DFT results

| crystal | space group | case | measured | method | remark | formation energy [eV per atom] |
|---|---|---|---|---|---|---|
| L12 PdCu3 | Pm-3m | - | - | GGA-PBEsol | - | -0.1 |
| orthorhombic MnGeSSe | Pmn2<sub>1</sub>, #31 | - | - | LDA | - | -0.3 |
| Nb3CS2 | P-3m1 | - | - | LDA | doubtful: it includes the strain energy of another functional's geometry | -0.9 |
| monoclinic ordered Y<sub>3</sub>Sc<sub>0.5</sub>In<sub>0.5</sub>N<sub>4</sub> | P2/m, #10 | - | - | PET-MAD-S 1.6 (machine-learned potential) | - | -1.8 |
| trigonal Mg<sub>4</sub>As<sub>2</sub>O<sub>9</sub> | P-3c1, #165 | P-3c1 ordered phase, 67% dissimilar pairs | - | r²SCAN | doubtful: it includes the strain energy of another functional's geometry | -2.2 |
| HfTaTiO6 | Imm2 | - | - | r²SCAN | - | -3.2 |
| cubic CoHf<sub>2</sub> | Fm-3m, #225 | - | - | RPBE | - | 0.0 |
| tetragonal VW | I4<sub>1</sub>/amd, #141 | - | - | GGA-PBE | doubtful: it includes the strain energy of another functional's geometry | -0.1 |
| CuBiF4 | R-3m | - | - | GGA-PBE | - | -1.8 |
| TaP | Fm-3m | - | - | PET-OMat-S (machine-learned potential) | - | -0.4 |
| Ba3Pb3P4S16 | C2/m | - | - | PET-OMat-S (machine-learned potential) | - | -0.8 |
| CrNbSe4 | Cmmm | - | - | r²SCAN | doubtful: it includes the strain energy of another functional's geometry | -0.7 |
| tetragonal MgSn<sub>5</sub>As<sub>4</sub> | P-42m, #111 | - | - | PET-OMAD-S (machine-learned potential) | - | 0.1 |
| L10 PtMn | - | - | - | GGA-PBEsol | - | -0.4 |
| tetragonal V<sub>2</sub>O<sub>5</sub> | I4/mmm, #139 | - | V2O5 (Pmmn): formation enthalpy = -373 kcal/mol (298 K) | GGA-PBE | - | -2.0 |
| delta′-NbN | P63/mmc | - | NbN (phase not stated): formation enthalpy = -236.4 kJ/mol (298.15 K) | r²SCAN | - | -1.1 |
| cubic Cd<sub>2</sub>Ge | Fm-3m, #225 | - | - | r²SCAN | - | 0.1 |
| rhombohedral WSSe | R3m, #160 | - | - | r2SCAN+rVV10 | doubtful: it includes the strain energy of another functional's geometry | -0.8 |
| CuCd3Zn2O6 | P3m1 | - | - | LDA | doubtful: it includes the strain energy of another functional's geometry | -1.1 |
| trigonal ordered CdS<sub>0.875</sub>Se<sub>0.125</sub> | P3m1, #156 | - | - | GGA-PBE | doubtful: it includes the strain energy of another functional's geometry | -0.6 |
| monoclinic Ge<sub>2</sub>Sb<sub>2</sub>Te<sub>5</sub> | Cm, #8 | - | Ge2Sb2Te5 (layered tetradymite-like, P-3m1): formation enthalpy = -96.16 kJ/mol (298 K, silver-saturated, extrapolated from 455-505 K, EMF of galvanic cells) | WC | - | -0.1 |
| tetragonal BaO<sub>2</sub> | I4<sub>1</sub>/amd, #141 | - | BaO2 (I4/mmm): formation enthalpy = -629.7 kJ/mol (298 K) | GGA-PBEsol | doubtful | -1.0 |
| Ge2SbGaTe5 | P3m1 | - | - | GGA-PBE | doubtful: it includes the strain energy of another functional's geometry | -0.1 |
| Tl<sub>3</sub>Ga<sub>3</sub>S<sub>2</sub>Se<sub>4</sub> | - | 2D sheet | - | PBE+D4 | doubtful: it includes the strain energy of another functional's geometry | -0.3 |